Calculated properties

HSE06 gives a Ge dangling bond (back-bonds to two Ge and one Si) near the interface of SiO₂ on strain-relaxed Si₀.₂₅Ge₀.₇₅(001) (0.5 Å into the Si0.25Ge0.75 from interface 2, total charge 0, reaction: Ge-H + H2O → Ge-OH + H2) (remark: one path at one site in one model; the products have a lower arrangement; not checked against measurements) a relative energy of the final state (zero = neutral passivated site alone + H₂O gas) of 1.00 eV.